{"compound": "rutile SnO2", "space_group": "P42/mnm", "system": "hydrogen–zinc defect pair (H_{i}–Zn_{Sn}), 0 charge state, S = 1/2, symmetry close to C1", "method": "DD-PBE0 on HSE06 geometries", "total net spin on hydrogen atoms [electrons]": 0.00, "total net spin on oxygen atoms [electrons]": 1.02, "total net spin on tin atoms [electrons]": -0.01, "total net spin on zinc atoms [electrons]": 0.00}
{"compound": "hexagonal La2O3", "space_group": "P-3m1", "system": "Si on La's site next to interstitial H, charge +1, spin 1/2, about C1 symmetry", "method": "hybrid DFT (HSE06)", "remark": "this charge is never the stable one; probably depends on the cell's size", "total net spin on hydrogen atoms [electrons]": 0.00, "total net spin on lanthanum atoms [electrons]": 0.55, "total net spin on oxygen atoms [electrons]": 0.44, "total net spin on silicon atoms [electrons]": 0.00}